DFT results

- monoclinic GaPt5 (space group No. 12): MACE-MPA-0 (machine-learned potential) bulk modulus 221 GPa
- rhombohedral Be3HgS3Se (space group No. 160): PBEsol theoretical band gap 1.29 eV
- trigonal ZnNbHfC (space group No. 164): HSE06 (remark: without LO-TO splitting) highest zone-center phonon 661 cm⁻¹
- cubic ZnO2 (space group No. 205): AM05 volume 9.7 Å³ per atom